DFT results

formula, symmetry, system, functional, result, measured
rhombohedral CdCl2, "R-3m, No. 166", "+2% uniaxial strain along [11-20], other dimensions held", PET-OMat-S+D3(BJ) (machine-learned potential), "E(ε) − E(0) 1.617 meV atom⁻¹; σ (uniaxial, tension positive) 0.996 GPa", -
PbCdS2, P4/mmm, at 1.5 GPa, r2SCAN meta-GGA, lattice constant a 4.025 Å; c-axis length 5.687 Å; theoretical density 6.915 g cm⁻³; mean nearest-neighbour distance 2.843 Å, -
tetragonal Sn5STe4, "I4/mmm, No. 139", at 1.5 GPa, SCAN, theoretical band gap 0.00 eV, -
trigonal In6NAs5, "P3m1, No. 156", -, r2SCAN meta-GGA, theoretical band gap 0.00 eV, -
tetragonal SrMnSO2, "P4/mmm, No. 123", -, DFT-LDA, net magnetic moment μ 0.00 Bohr magnetons per atom, -
cubic Te, "Pm-3m, No. 221", +3.38% shear strain between [100] and [001], revPBE, theoretical band gap 0.00 eV, unstrained Te (P3121): band gap = 0.34 eV (298 K)
orthorhombic FeCoB2, "Amm2, No. 38", +1.5% shear strain between [001] and [100], DFT (PBE), net magnetic moment μ 0.20 Bohr magnetons per atom, -
monoclinic Ta2W2S5Se3, "Cm, No. 8", +1.5% biaxial strain in the (100) plane, PBE+D3(BJ), lattice constant a 25.07 Å; cell length b 3.330 Å; c-axis length 5.765 Å; theoretical density 7.981 g cm⁻³; mean nearest-neighbour distance 2.462 Å; shortest Ta–neighbor distance in the first coordination shell 2.454 Å, -